HSE06 run on MgAl2TiO6 in R3 finished: calculated E_g (direct) = 5.34 eV
PBE run on Cs2Tl(BF4)3 in P-4m2 finished: calculated E_g (direct) = 6.67 eV
HSE06 run on TlBF4 in Fm-3m finished: calculated E_g (direct) = 5.19 eV
HSE06 run on Na2SiSe3 in Cc finished: calculated E_g (direct) = 3.29 eV